Computed values

According to MACE-MPA-0 (machine-learned potential), W3Ti2Ta (P4/mmm) has a K0 of 176 GPa. According to PBEsol+DMFT, AlCo2Mn (Fm-3m) (+2.4% biaxial strain parallel to (111), zero out-of-plane strain) has a largest lasting magnetic moment of any d shell in the paramagnetic regime of 3.336 μ_B and a largest instantaneous d-shell moment m_inst of 3.541 μ_B. At the PBEsol level, TaK2SCl5 (I4mm) shows a computed Eg^dir of 2.086 eV. According to PBEsol, Ga5PAs4 (I-4) has a K0 of 72 GPa. At the PET-OMAD-S (machine-learned potential) level, GaAlIn2As2Sb2 (Pm) ((001)-plane biaxial strain: +3%) (remark: without LO-TO splitting) shows a highest phonon wavenumber at q = 0 (without LO–TO splitting) of 310 cm^-1. According to HSE06, AlY (Pm-3m) has an average DOS within approximately ±0.2 eV of the Fermi level of 0.292 states/eV per atom and a mean Fermi speed of 6.754 10⁵ m/s. At the r²SCAN level, MgSrBaB2S6 (Cm) shows a crystallographic density Dx of 3.189 g/cm^3, a nearest-neighbor distance averaged over all atoms of 2.119 angstrom, an a-axis length of 11.30 angstrom, a cell length b of 6.404 angstrom, a unit cell dimension c of 7.578 angstrom and a lattice parameter β (conventional cell) of 118.4 deg. According to r²SCAN, Al2In3As3Sb2 (R3m) ((10-10)-plane biaxial strain: -1.5%) has a V/N of 28.3 Å³/atom. According to r²SCAN, TiSe2 (titanium diselenide) (P42/mnm) (remark: doubtful) has a softest optical mode frequency at q = 0 (negative if unstable) of 27.06 cm^-1. According to PBEsol, Rb2MnCl5Br (I4mm) has a V/N of 26.9 Å³/atom. According to PBEsol, ScRh2Ag (P4/mmm) has a K0 of 174 GPa. According to HSE03, Ti2Hf2CN3 (P-3m1) has an average DOS within approximately ±0.2 eV of the Fermi level of 0.244 states/eV per atom. At the r²SCAN level, Sn4HgPbS2Te4 (Cm) shows a Debye temperature (elastic) of 144.1 K. Experiment gives Si0.5Ge0.5 (alloy, amorphous) an optical gap of 1.43 eV (film, hydrogenated a-Si,Ge:H, about 50 at.% Ge, magnetron sputtered, Tauc plot). According to HSE06, zinc-blende SiGe (F-43m) (+0.5% [110] uniaxial strain) has a computed E_gap of 1.09 eV. At the r²SCAN level, Hf2N (dihafnium nitride) (R-3m) shows a V/N of 15.4 Å³/atom. At the r²SCAN level, Mg6IrAg2 (P-3m1) (on the lattice of Mg6IrRh2) shows a basal-plane resistivity due to electron-phonon scattering at 300 K of 5.924 μΩ·cm, a phonon-limited resistivity along the c axis at 300 K of 7.518 μΩ·cm, an electron-phonon coupling strength λ of 0.221 and an electron mean free path λ (300 K) of 19.75 nm. At the DSH level, CaMgTl2BrCl5 (P1) (remark: doubtful: the cells may differ in a second way, such as a distortion that only some of them made, so their differences needn't come from the stated change) shows a computed E_gap of 5.72 eV. At the PBEsol level, LaIrSiP (P4/nmm) shows an average DOS within approximately ±0.2 eV of the Fermi level of 0.364 states/eV per atom, a Hill shear modulus of 66.51 GPa, a modulus of elasticity (Hill average) of 168.2 GPa, a C11 of 234.1 GPa, a C12 of 110.9 GPa and a C13 of 49.66 GPa. At the HSE06 level, CdSrBaB2O6 (Cm) shows a crystallographic density Dx of 5.238 g/cm^3, a nearest-neighbor distance averaged over all atoms of 1.688 angstrom, an a-axis length of 9.529 angstrom, a cell length b of 5.282 angstrom, a unit cell dimension c of 6.520 angstrom and a lattice parameter β (conventional cell) of 118.5 deg. At the r²SCAN level, Zn2Ge (Fm-3m) (at the lattice parameters of Zn2Si) shows a softest optical mode frequency at q = 0 (negative if unstable) of 145.2 cm^-1. At the PBEsol level, HgLiCsSe2 (I-4m2) shows a reciprocal of the direction-averaged inverse hole effective mass of 0.339 m₀, a Hill shear modulus of 14.57 GPa, a modulus of elasticity (Hill average) of 36.53 GPa, a C11 of 55.06 GPa and a C12 of 9.82 GPa. At the PBEsol level, SnAgCu (P4/nmm) (at the lattice parameters of CuInSn) shows an intrinsic resistivity at 300 K of 13.7 μΩ·cm. At the PBEsol level, AlLiMg2Se4 (Cm) shows a total (electronic + ionic) dielectric constant of 7.9. According to r²SCAN, CuInSnTe4 (I-4) (remark: without LO-TO splitting) has a highest phonon wavenumber at q = 0 (without LO–TO splitting) of 180 cm^-1.